At the GGA-PBEsol level, magnesium germanium nitride [R3m, no. 160] shows an E$_{form}$ of -0.49 eV/atom.